DFT results

According to r²SCAN+rVV10, triclinic Si₅B₂O₁₃ (space group P1) has a lowest zone-centre optical mode frequency of 79 cm-1 and a highest Γ-point phonon frequency including LO–TO splitting of 1484 cm-1.
At the r²SCAN+U fit to orders, mean field level, monoclinic LaFe₃O₆ (space group C2/m) (transition: Néel) shows a mean-field Néel temperature T_N from energy mapping of 71 K.
At the DFT (r2SCAN) level, rhombohedral CsBeI₃ (space group R3m) shows a magnetic moment of 0.0 μ_B/atom.
According to r²SCAN+rVV10 with independent particles and HSE06's gap, at 589 nm, trigonal CaCdPCl (space group P-3m1) has a birefringence Δn at 589 nm for a photon energy below the direct gap of 0.147 and a refractive index at 589 nm (for photon energies below the direct gap) of 2.70.
At the DFT (r2SCAN) level, K4SeS (space group I41/amd) shows a volume per atom of 36 Å³/atom.
According to DFT (r2SCAN), hexagonal BaSmO(BO₃) (space group P-6m2) has a calculated density of 5.78 g cm⁻³.
According to DFT (r2SCAN), LiMoIr8 (space group P4/m) has a calculated density of 19.32 g cm⁻³, a cohesive energy of 6.55 eV atom⁻¹ and a DOS at EF of 0.692 per eV per atom.
According to DFT (r2SCAN), orthorhombic NaIr₂B₂ (space group Fddd) has a hyperbolic bandwidth of 0.25 eV, a chroma √(a*² + b*²) of 1, a CIELAB L* of 72, a color coordinate a* of 0.00, a b* of -1 and a minimum plasma energy over polarizations of 2.31 eV.